First-principles data

Cu3O12Ru2Ti2 (Pn-3, no. 201) by r2SCAN+U → B_0 230 GPa
calcium difluoride (P42/mnm, no. 136) by derived from diffusion Monte Carlo on cohesion (with LDA's fixed nodes) and from the RPA on formation and cohesion (on r2SCAN's orbitals) → RPA underbinding in the cohesive energy 0.27 eV per atom
Ba3Zn3N4 (P1), no spin by r²SCAN → ρ 5.16 g/cm^3, E_coh per atom 3.38 eV per atom
Al4FeMn (P4/mmm, no. 123), non-spin-polarized by r²SCAN → B_0 159 GPa
Be2MgN4W (I-42m, no. 121) by r2SCAN+rVV10 → B_0 173 GPa
Nb2Tc (I4/mmm), (116) surface by r²SCAN → γ_surf 2.93 J/m²
BaMn2O14Si4Sr2 (C2, no. 5) by PBEsol+DMFT at 600 K, paramagnetic → largest DMFT instantaneous on-site magnetic moment (z component) 4.00 μB, largest screened local moment along one axis from paramagnetic DMFT 3.92 μB, paramagnetic DFT+DMFT gap 2.5 eV
BaO6PdSc2 (I4/mmm, no. 139) by r²SCAN → ΔH_f -2.52 eV per atom